Computed values

Calculations on the reaction Ru(CH2CHCHCH2)(PhEt)* + O* → Ru(PhEt)* + CH2CHCHCH2O* on Ru(0001) precovered with 5.0 O per nm² (1.59 nm² cell, PhEt: ethylbenzene) with rev-vdW-DF2 (remark: this method missed its lab check on clean surfaces' barriers; a pose with a barely broken bond is lower; an adsorbed state may be short-lived; the barrier may be far too high, as the path may not begin at the reactant's lowest pose; only an estimate, as no saddle converged) yield a barrier height from the separately adsorbed reactants of 1.99 eV.
Calculations on the reaction of adsorbed TiF$_{4}$ with adsorbed hydrogen to form adsorbed TiF$_{3}$ and adsorbed HF on Si/Ti-terminated C54-TiSi$_{2}$(131), with cell axes ordered a < b < c with r²SCAN+rVV10//rev-vdW-DF2 (remark: the same calculation in rev-vdW-DF2 missed its lab check; the saddle is only one stage's, and another may be higher; DFT didn't follow the whole path) yield a barrier height from the separately adsorbed reactants of 1.24 eV.
Calculations on the elementary reaction Al(CH$_{3}$)$_{2}$Cl(ads) + ZrBr$_{4}$(ads) → Al(CH$_{3}$)$_{2}$BrCl(ads) + ZrBr$_{3}$(ads) on the Al-terminated (110) surface of ZrAl$_{3}$ (D0_23) with rev-vdW-DF2 (remark: this method missed its lab check; the saddle is only one stage's, and another may be higher; a much lower path may exist; DFT didn't follow the whole path) yield a barrier height from the separately adsorbed reactants of 1.79 eV.
Calculations on the reaction MoCl$_{4}$* + SiI$_{3}$* → MoCl$_{3}$* + SiClI$_{3}$* on hexagonal MoSi$_{2}$(10$\bar{1}$1) with Si termination with rev-vdW-DF2 (remark: this method missed its lab check; the surface itself rearranges; an adsorbate has partly split; a lower path, on which other bonds change too, may exist) yield a barrier height from the separately adsorbed reactants of 1.63 eV.